3C-carborundum, silicon-site copper, 3C polytype, charge -1, spin 1, about C3v symmetry, nucleus: Si with 4 C at 1.84 to 1.90 Å, 3.13 Å from the atom with the most spin, mean of 3 alike | r²SCAN on HSE06 geometries (remark: the isotropic part lacks core polarization) | isotropic HFCC of ²⁹Si 9.10 MHz | silicon-29 dipolar hyperfine coupling constant (A∥ − A_iso)/2 0.25 MHz
CoCl₂(101̄4) plus one CoCl₂ unit, reaction Co* + Cl* + C2H6(g) → Co(C2H5)* + HCl(g) at the added Co atom (originally bonded to 4 Cl), cell area 1.49 nm² | r²SCAN+rVV10 (remark: not checked against measurements; another spin state is close in energy) | reaction energy of ligand uptake 1.63 eV